| crystal | space group | system | functional | result |
|---|---|---|---|---|
| CsNaLi6Si8O20 | P1 | no spin | r2SCAN+rVV10 | calculated density 2.58 g/cm³; cohesive energy 5.79 eV atom⁻¹ |
| full-Heusler Co2FeGa | - | - | r²SCAN | calculated density 8.86 g/cm³; cohesive energy 4.49 eV atom⁻¹; DOS at the Fermi level 0.342 per eV per atom |
| K3YH6 | P21/c | - | r²SCAN | calculated density 1.76 g/cm³; energy relative to competing phases 99 meV atom⁻¹; cohesive energy 2.43 eV atom⁻¹ |
| Ni2RhSi6 | Immm | - | GGA-PBEsol | calculated density 5.29 g/cm³; energy relative to competing phases -16 meV atom⁻¹; DOS at the Fermi level 0.14 per eV per atom |
| Li2GaRhTi2O8 | P212121 | - | r²SCAN | calculated density 4.75 g/cm³; energy relative to competing phases 11 meV atom⁻¹; cohesive energy 5.59 eV atom⁻¹ |
| strontium indium oxide (SrIn2O4) | Pnma | - | r²SCAN | calculated density 6.81 g/cm³; energy relative to competing phases -65 meV atom⁻¹; cohesive energy 4.81 eV atom⁻¹ |
| Ta3Re4Al | I4/mmm | - | r²SCAN | calculated density 17.33 g/cm³; energy relative to competing phases 73 meV atom⁻¹; cohesive energy 7.60 eV atom⁻¹; DOS at the Fermi level 0.57 per eV per atom |
| strontium orthovanadate (Sr3V2O8) | R-3 | - | r²SCAN | calculated density 4.47 g/cm³; energy relative to competing phases -36 meV atom⁻¹; cohesive energy 6.01 eV atom⁻¹ |
| TlBiMoO5 | C2/m | - | r²SCAN | calculated density 6.86 g/cm³; energy relative to competing phases 43 meV atom⁻¹; cohesive energy 4.70 eV atom⁻¹ |
| InGa2S4 | P1 | - | r2SCAN+rVV10 | calculated density 3.86 g/cm³; energy relative to competing phases 36 meV atom⁻¹; cohesive energy 3.76 eV atom⁻¹ |
| YTh2N2 | P-3m1 | - | r²SCAN | calculated density 9.67 g/cm³; energy relative to competing phases 158 meV atom⁻¹; cohesive energy 6.44 eV atom⁻¹; DOS at the Fermi level 0.21 per eV per atom |
| Al3VO6 | R-3 | - | r2SCAN+U | calculated density 4.25 g/cm³; energy relative to competing phases 18 meV atom⁻¹ |